{"formula": "otherwise H-covered Si(111)", "case": "band of the Ge-Cl stretch of Cl bonded to Ge (one mode per cell) at the reacting site before the step Cl* + H* → HCl(g) (at two neighbouring top atoms (Ge-Cl and Ge-H)), 1.2 nm² cell", "xc": "PBEsol", "remark": "not checked against measurements", "infrared band strength per cell for out-of-plane polarisation [km/mol]": 13}
{"formula": "α-cristobalite SiO2(101) with 4.9 single silanols per nm²", "case": "band of the bend of CH bonded to two C and Ru (the 8th highest in wavenumber of 8 such; 2 modes per cell) at the reacting site after the step Ru(chd)(CO)3 → Ru(chd)(CO)2* + CO (chd = 1,3-cyclohexadiene), 1.6 nm² cell", "xc": "rev-vdW-DF2", "remark": "not checked against measurements; the product may have lower forms", "infrared band strength per cell for out-of-plane polarisation [km/mol]": 11}